Calculated properties

formula  system  method  remark  log10 of the rate constant of crossing the barrier in s⁻¹ (from the adsorbed state, 100 °C)  log10 of the rate constant of crossing the barrier in s⁻¹ (from the adsorbed state, 200 °C)  log10 of the rate constant of crossing the barrier in s⁻¹ (from the adsorbed state, 300 °C)  log10 of the rate constant of crossing the barrier in s⁻¹ (from the adsorbed state, 400 °C)
(101) face of α-cristobalite (SiO₂) bearing 4.9 single silanols (≡Si–OH) per square nanometre  reaction Y-O-H* + AlMe3 → Y-O-AlMe2* + CH4 (next cycle's ligand exchange; following O-H* + YCp3 → O-Y(C5H5)2* + CpH and then O-Y(C5H5)2* + H2O → O-Y(C5H5)(OH)* + CpH and then O-Y(C5H5)(OH)* + H2O → O-Y(OH)2* + CpH; the grafted Y is bonded to three O and one OH of the surface), simulation box cross-sectional area: 1.63 nm2  transition-state theory on HSE06-D3(BJ)//r²SCAN+rVV10  r2SCAN+rVV10 missed its lab check on barriers; a surface group had already gained or lost an atom, unlike in the equation; the starting fragment isn't quite the equation's  -2.0  1.1  3.2  4.7